DFT results

According to r2SCAN, MnV<sub>3</sub>P<sub>2</sub> [I4mm, tetragonal] has a net moment of 0.66 μB/atom. According to vdW-DF2, La3Au3SbP2H3 [R3] has an energy of formation of -0.73 eV/atom. At the AM05 level, CdHg<sub>2</sub>Se<sub>3</sub> [Cmc2<sub>1</sub>, orthorhombic] shows an energy of formation of -0.39 eV/atom. According to r2SCAN, Mg<sub>2</sub>Zn<sub>5</sub>O<sub>7</sub> [R3m, rhombohedral] has a hole mass (harmonic mean over directions) of 0.863 m_e.